activated complex in the gas-phase protolytic reaction between WCl4F2 and HF that yields WCl3F3 and HCl, singlet reaction channel | ωB97X-D3(BJ) | interatomic distance R(W-Cl) of the cleaving bond: 2.72 Å | Mayer bond order of the breaking W–Cl bond: 0.51 | interatomic distance R(H-F) of the cleaving bond: 1.22 Å | Mayer bond order of the breaking H–F bond: 0.34 | W-F distance (forming bond): 2.10 Å | Mayer bond order of the forming W-F bond: 0.54
activated complex in the gas-phase protolytic reaction between WCl6 and CH3SH that yields W(CH3S)Cl5 and HCl, singlet reaction channel | ωB97X-V | interatomic distance R(W-Cl) of the cleaving bond: 2.94 Å | Mayer bond order of the breaking W–Cl bond: 0.46 | interatomic distance R(H-S) of the cleaving bond: 1.70 Å | Mayer bond order of the breaking H–S bond: 0.37 | W-S distance (forming bond): 2.55 Å | Mayer bond order of the forming W-S bond: 0.83